formula, case, functional, tungsten–aluminum interatomic distance for the additional bond joining the reactants [angstrom], W-Al Mayer bond order (extra bond between the reactants), tungsten–hydrogen interatomic distance for the additional bond joining the reactants [angstrom], W-H Mayer bond order (extra bond between the reactants), chlorine–aluminum interatomic distance for the additional bond joining the reactants [angstrom], Cl-Al Mayer bond order (extra bond between the reactants)
product complex (PC) for the ligand exchange WH₂Cl₃(g) + AlH₃(g) → WH₃Cl₂(g) + AlH₂Cl(g), doublet, ωB97X-V, 2.92, 0.28, 1.83, 0.49, 2.30, 0.64